Computed values

[r2SCAN+rVV10] CsVMnAs2 (Cccm): volume = 26 Å³ per atom
[r²SCAN] trigonal NiCuAl3 (#156): volume = 14 Å³ per atom
[r²SCAN] K5Sb4 (C2/m): volume = 40 Å³ per atom
[vdW-DF-cx] trigonal thallium(I) selenide (#164): volume = 31 Å³ per atom